Q: What does vdW-DF-C09 give for the (101̄0) facet of Hf₃Co₂Au₃ [P6̄2m, no. 189] (6.0 Å film) (remark: doubtful: it includes the strain energy of another functional's geometry)?
A: The E_surf is 2.9 J m-2.

Task: estimate the GGA-PBEsol result for the (10-10) surface of V4Au2CN [P-3m1] (7.6 Å film).
Answer: E_surf 2.7 J m-2

Task: estimate the GGA-PBEsol result for the (100) facet of K₂CuNbSe₄ [Fddd, no. 70] (5.7 Å film).
Answer: E_surf 0.9 J m-2

Task: estimate the optB88-vdW result for the (001) surface of Sr2Au [Pnnm] (4.5 Å film) (remark: doubtful: it includes the strain energy of another functional's geometry).
Answer: E_surf 0.6 J m-2

Q: What does SevenNet-l3i5 (machine-learned potential) give for the (112̄0) facet of TiVC₂ [P6₃/mmc, no. 194] (7.4 Å film)?
A: The E_surf is 2.5 J m-2.

Task: estimate the r²SCAN result for the (110) surface of PtGe2 [Pnnm] (16.9 Å film).
Answer: E_surf 1.0 J m-2

Task: estimate the MEAM (force field) result for the (110) surface of Ti3Pt5 [P4/mmm] (7.0 Å film).
Answer: E_surf 2.2 J m-2

Q: What does GGA-PBEsol give for the (010) facet of Sr₂Bi₂O₂Se₃ [C2/m, no. 12] (6.1 Å film)?
A: The E_surf is 0.8 J m-2.

Task: estimate the MACE-MPA-0 (machine-learned potential) result for the (100) facet of LaIr₂B₂C [I4/mmm, no. 139] (9.6 Å film).
Answer: E_surf 1.9 J m-2

Task: estimate the PBEsol+D3(BJ) result for the (010) facet of imiterite (Ag₂HgS₂) [P2₁/c, no. 14] (11.8 Å film) (remark: doubtful: it includes the strain energy of another functional's geometry).
Answer: E_surf 0.9 J m-2

Q: What does HSE give for the (110) surface of KVCl6 [F-43m] (17.0 Å film)?
A: The E_surf is 0.0 J m-2.

Q: What does GGA-PBEsol give for the (010) facet of GaAlAsSb [Pmc2₁, no. 26] (21.6 Å film)?
A: The E_surf is 0.5 J m-2.

Task: estimate the PET-MAD-S 1.6 (machine-learned potential) result for the (001) facet of Pd₆CuGa₅ [P2/m, no. 10] (6.1 Å film).
Answer: E_surf 1.2 J m-2

Task: estimate the DFT-LDA result for the (001) facet of TlAt [Fm3̄m, no. 225] (7.0 Å film) (remark: doubtful: it includes the strain energy of another functional's geometry).
Answer: E_surf 0.1 J m-2

Q: What does GGA-PBEsol give for the (112̄0) facet of Hf₄InC₂As [P6̄m2, no. 187] (5.0 Å film)?
A: The E_surf is 2.4 J m-2.

Task: estimate the MACE-MPA-0 (machine-learned potential) result for the (11-20) surface of WMoSi2C4 [P3m1] (6.2 Å film).
Answer: E_surf 2.2 J m-2

Q: What does PET-MAD-S 1.6 (machine-learned potential) give for the (112̄0) facet of TiV₃C₂P₂ [P3m1, no. 156] (6.1 Å film)?
A: The E_surf is 2.6 J m-2.

Task: estimate the GGA-PBEsol result for the (112̄0) facet of K₂CuIrH₆ [P3̄m1, no. 164] (11.3 Å film).
Answer: E_surf 0.3 J m-2

Task: estimate the MS-B86bl result for the (112̄0) facet of Ti₂PtCuAl₂ [P6̄m2, no. 187] (4.3 Å film) (remark: doubtful: it includes the strain energy of another functional's geometry).
Answer: E_surf 1.8 J m-2

Q: What does r²SCAN give for the (101̄0) facet of NiCuAl₄ [P3̄m1, no. 164] (4.9 Å film)?
A: The E_surf is 1.2 J m-2.

Q: What does HSE give for the (110) facet of IrNi₃CuAl₅ [P4mm, no. 99] (6.2 Å film) (remark: doubtful: it includes the strain energy of another functional's geometry)?
A: The E_surf is 1.7 J m-2.

Q: What does r²SCAN give for the (110) facet of TiMo₃ [Fm3̄m, no. 225] (4.4 Å film)?
A: The E_surf is 2.7 J m-2.

Task: estimate the GGA-PBEsol result for the (112̄0) facet of MgPb₃S₂Se₂ [R3m, no. 160] (4.1 Å film).
Answer: E_surf 0.3 J m-2

Q: What does HISS give for the (100) surface of Nb8Co [I4/mmm] (19.2 Å film) (remark: doubtful: it includes the strain energy of another functional's geometry)?
A: The E_surf is 2.9 J m-2.

Task: estimate the BLYP result for the (10-10) surface of K5CuSb2 [R-3m] (6.8 Å film) (remark: doubtful: it includes the strain energy of another functional's geometry).
Answer: E_surf 0.5 J m-2

Q: What does SevenNet-l3i5 (machine-learned potential) give for the (111) facet of antifluorite Mg₂Si (14.6 Å film)?
A: The E_surf is 0.5 J m-2.

Q: What does BLYP give for the (110) facet of Ta₃In [P4/mmm, no. 123] (7.2 Å film) (remark: doubtful: it includes the strain energy of another functional's geometry)?
A: The E_surf is 1.4 J m-2.

Q: What does r²SCAN give for the (101̄0) facet of Mg₃La₃IrPd₂ [P6̄2m, no. 189] (13.0 Å film) (remark: doubtful: it includes the strain energy of another functional's geometry)?
A: The E_surf is 1.0 J m-2.

Task: estimate the GGA-PBEsol result for the (101) facet of Co₂Al₃ [I4/mmm, no. 139] (8.6 Å film).
Answer: E_surf 2.6 J m-2

Task: estimate the r²SCAN result for the (101̄0) facet of Mg₃La₃Pd₂In [P6̄2m, no. 189] (19.6 Å film).
Answer: E_surf 1.0 J m-2

Q: What does r2SCAN+SOC give for the (100) facet of La₄GaSb [C2/c, no. 15] (8.2 Å film)?
A: The E_surf is 1.0 J m-2.

Q: What does vdW-DF3-opt1 give for the (100) facet of Ca₂Pd₂Au₃ [C2/m, no. 12] (13.4 Å film) (remark: doubtful: it includes the strain energy of another functional's geometry)?
A: The E_surf is 1.1 J m-2.